Simulation summary

## Ru₂CaGeSi (I4mm)
DFT-r2SCAN results
imaginary part of the interband dielectric function at 0.5 eV: 26
imaginary part of the interband dielectric function at 0.75 eV: 38
imaginary part of the interband dielectric function at 1 eV: 35
imaginary part of the interband dielectric function at 1.25 eV: 24
imaginary part of the interband dielectric function at 1.5 eV: 17
imaginary part of the interband dielectric function at 2 eV: 15

## LaAg6Sn6 (Immm)
DFT-r2SCAN results
imaginary part of the interband dielectric function at 0.5 eV: 104
imaginary part of the interband dielectric function at 0.75 eV: 60
imaginary part of the interband dielectric function at 1 eV: 40
imaginary part of the interband dielectric function at 1.25 eV: 37
imaginary part of the interband dielectric function at 1.5 eV: 34
imaginary part of the interband dielectric function at 2 eV: 23

## Cu₂AgZn intermetallic (Cmcm)
DFT-r2SCAN results
imaginary part of the interband dielectric function at 0.5 eV: 23
imaginary part of the interband dielectric function at 0.75 eV: 12
imaginary part of the interband dielectric function at 1 eV: 24
imaginary part of the interband dielectric function at 1.25 eV: 29
imaginary part of the interband dielectric function at 1.5 eV: 13
imaginary part of the interband dielectric function at 2 eV: 5.1

## AgAu₈Ga₂ intermetallic (C2/m)
DFT-r2SCAN results
imaginary part of the interband dielectric function at 0.5 eV: 133
imaginary part of the interband dielectric function at 0.75 eV: 101
imaginary part of the interband dielectric function at 1 eV: 59
imaginary part of the interband dielectric function at 1.25 eV: 35
imaginary part of the interband dielectric function at 1.5 eV: 23
imaginary part of the interband dielectric function at 2 eV: 12

## V2Ni9Ga (P4/mmm)
DFT-r2SCAN results
imaginary part of the interband dielectric function at 0.5 eV: 39
imaginary part of the interband dielectric function at 0.75 eV: 60
imaginary part of the interband dielectric function at 1 eV: 58
imaginary part of the interband dielectric function at 1.25 eV: 59
imaginary part of the interband dielectric function at 1.5 eV: 60
imaginary part of the interband dielectric function at 2 eV: 39

## HoGa6 (P4/nbm)
DFT-r2SCAN results
imaginary part of the interband dielectric function at 3 eV: 29
imaginary part of the interband dielectric function at 5 eV: 6.1

## Zr₃RhAu₂Al₃ intermetallic (P6̄2m)
DFT-r2SCAN results
imaginary part of the interband dielectric function at 3 eV: 11
imaginary part of the interband dielectric function at 5 eV: 9.3

## Pt₉Al₂Sn intermetallic (P4/mmm)
DFT-r2SCAN results
imaginary part of the interband dielectric function at 3 eV: 15
imaginary part of the interband dielectric function at 5 eV: 8.1

## Zr4Si3Sb5 (P-4m2)
DFT-r2SCAN results
imaginary part of the interband dielectric function at 3 eV: 19
imaginary part of the interband dielectric function at 5 eV: 15

## CoAlSi (cobalt aluminum silicide) (P2₁/m)
DFT-r2SCAN results
imaginary part of the interband dielectric function at 0.5 eV: 37
imaginary part of the interband dielectric function at 0.75 eV: 23
imaginary part of the interband dielectric function at 1 eV: 23
imaginary part of the interband dielectric function at 1.25 eV: 20
imaginary part of the interband dielectric function at 1.5 eV: 14
imaginary part of the interband dielectric function at 2 eV: 12

## Ba₃Pd₂Pt₇ intermetallic (R3̄m)
DFT-r2SCAN results
imaginary part of the interband dielectric function at 3 eV: 11
imaginary part of the interband dielectric function at 5 eV: 6.2

## NbRuPtCu (Pmmm)
DFT-r2SCAN results
imaginary part of the interband dielectric function at 0.5 eV: 31
imaginary part of the interband dielectric function at 0.75 eV: 29
imaginary part of the interband dielectric function at 1 eV: 38
imaginary part of the interband dielectric function at 1.25 eV: 47
imaginary part of the interband dielectric function at 1.5 eV: 50
imaginary part of the interband dielectric function at 2 eV: 46

## BaMg6Ge2 (P4/mmm)
DFT-r2SCAN results
imaginary part of the interband dielectric function at 3 eV: 10
imaginary part of the interband dielectric function at 5 eV: 2.6

## PdPtCu₂ intermetallic (P4/mmm)
DFT-r2SCAN results
imaginary part of the interband dielectric function at 0.5 eV: 34
imaginary part of the interband dielectric function at 0.75 eV: 37
imaginary part of the interband dielectric function at 1 eV: 33
imaginary part of the interband dielectric function at 1.25 eV: 26
imaginary part of the interband dielectric function at 1.5 eV: 22
imaginary part of the interband dielectric function at 2 eV: 17

## Sc₂HfCu₄Ge₄ (scandium hafnium copper germanide) (Immm)
DFT-r2SCAN results
imaginary part of the interband dielectric function at 0.5 eV: 33
imaginary part of the interband dielectric function at 0.75 eV: 27
imaginary part of the interband dielectric function at 1 eV: 26
imaginary part of the interband dielectric function at 1.25 eV: 21
imaginary part of the interband dielectric function at 1.5 eV: 20
imaginary part of the interband dielectric function at 2 eV: 20

## Ca2Au4Ga3Sb (P-4m2)
DFT-r2SCAN results
imaginary part of the interband dielectric function at 3 eV: 11
imaginary part of the interband dielectric function at 5 eV: 6.6

## C14 Laves phase Cr₂Ti
DFT-r2SCAN results
imaginary part of the interband dielectric function at 3 eV: 24
imaginary part of the interband dielectric function at 5 eV: 8.6

## Sc₃Rh₄Ga₂ intermetallic (P3̄m1)
DFT-r2SCAN results
imaginary part of the interband dielectric function at 3 eV: 16
imaginary part of the interband dielectric function at 5 eV: 11

## Ti₂Mn₃Al intermetallic (P6₃/mmc)
DFT-r2SCAN results
imaginary part of the interband dielectric function at 0.5 eV: 58
imaginary part of the interband dielectric function at 0.75 eV: 49
imaginary part of the interband dielectric function at 1 eV: 40
imaginary part of the interband dielectric function at 1.25 eV: 36
imaginary part of the interband dielectric function at 1.5 eV: 33
imaginary part of the interband dielectric function at 2 eV: 25

## Sc3IrPd2 (Cmmm)
DFT-r2SCAN results
imaginary part of the interband dielectric function at 3 eV: 5.5
imaginary part of the interband dielectric function at 5 eV: 14

## L12 Pt₃Y (Pm3̄m)
DFT-r2SCAN results
imaginary part of the interband dielectric function at 3 eV: 16
imaginary part of the interband dielectric function at 5 eV: 11

## Rh4Pt4In (I4/mmm)
DFT-r2SCAN results
imaginary part of the interband dielectric function at 3 eV: 13
imaginary part of the interband dielectric function at 5 eV: 4.9

## Y₂Ir₂Zn₁₅ intermetallic (R3̄m)
DFT-r2SCAN results
imaginary part of the interband dielectric function at 0.5 eV: 137
imaginary part of the interband dielectric function at 0.75 eV: 101
imaginary part of the interband dielectric function at 1 eV: 59
imaginary part of the interband dielectric function at 1.25 eV: 42
imaginary part of the interband dielectric function at 1.5 eV: 27
imaginary part of the interband dielectric function at 2 eV: 17

## BaCa₃Pt intermetallic (I4mm)
r2SCAN+rVV10 results
imaginary part of the interband dielectric function at 0.5 eV: 50
imaginary part of the interband dielectric function at 0.75 eV: 50
imaginary part of the interband dielectric function at 1 eV: 37
imaginary part of the interband dielectric function at 1.25 eV: 27
imaginary part of the interband dielectric function at 1.5 eV: 15
imaginary part of the interband dielectric function at 2 eV: 7.3

## Pt₁₂Cu₃Al intermetallic (P4/mmm)
DFT-r2SCAN results
imaginary part of the interband dielectric function at 0.5 eV: 132
imaginary part of the interband dielectric function at 0.75 eV: 81
imaginary part of the interband dielectric function at 1 eV: 67
imaginary part of the interband dielectric function at 1.25 eV: 37
imaginary part of the interband dielectric function at 1.5 eV: 30
imaginary part of the interband dielectric function at 2 eV: 21

## Y₃Au₂Ga intermetallic (P4/mmm)
DFT-r2SCAN results
imaginary part of the interband dielectric function at 0.5 eV: 57
imaginary part of the interband dielectric function at 0.75 eV: 58
imaginary part of the interband dielectric function at 1 eV: 30
imaginary part of the interband dielectric function at 1.25 eV: 23
imaginary part of the interband dielectric function at 1.5 eV: 21
imaginary part of the interband dielectric function at 2 eV: 16

## Ca₃AuZn₂ intermetallic (P4/mmm)
DFT-r2SCAN results
imaginary part of the interband dielectric function at 0.5 eV: 56
imaginary part of the interband dielectric function at 0.75 eV: 20
imaginary part of the interband dielectric function at 1 eV: 9.3
imaginary part of the interband dielectric function at 1.25 eV: 5.8
imaginary part of the interband dielectric function at 1.5 eV: 4.3
imaginary part of the interband dielectric function at 2 eV: 3.5

## LaScCu₂Ga₂ intermetallic (P3̄m1)
DFT-r2SCAN results
imaginary part of the interband dielectric function at 3 eV: 11
imaginary part of the interband dielectric function at 5 eV: 9.3

## Zr₃Rh₅ intermetallic (Cmmm)
DFT-r2SCAN results
imaginary part of the interband dielectric function at 0.5 eV: 65
imaginary part of the interband dielectric function at 0.75 eV: 44
imaginary part of the interband dielectric function at 1 eV: 40
imaginary part of the interband dielectric function at 1.25 eV: 33
imaginary part of the interband dielectric function at 1.5 eV: 29
imaginary part of the interband dielectric function at 2 eV: 23

## FeNiRh intermetallic (I4mm)
DFT-r2SCAN results
imaginary part of the interband dielectric function at 3 eV: 18
imaginary part of the interband dielectric function at 5 eV: 6.2

## Tb₂MgGe₂ (terbium magnesium germanide) (P4/mbm)
DFT-r2SCAN results
imaginary part of the interband dielectric function at 0.5 eV: 16
imaginary part of the interband dielectric function at 0.75 eV: 20
imaginary part of the interband dielectric function at 1 eV: 16
imaginary part of the interband dielectric function at 1.25 eV: 14
imaginary part of the interband dielectric function at 1.5 eV: 15
imaginary part of the interband dielectric function at 2 eV: 18

## Zr₄GeSb (P4/mcc)
DFT-r2SCAN results
imaginary part of the interband dielectric function at 0.5 eV: 51
imaginary part of the interband dielectric function at 0.75 eV: 37
imaginary part of the interband dielectric function at 1 eV: 33
imaginary part of the interband dielectric function at 1.25 eV: 27
imaginary part of the interband dielectric function at 1.5 eV: 23
imaginary part of the interband dielectric function at 2 eV: 20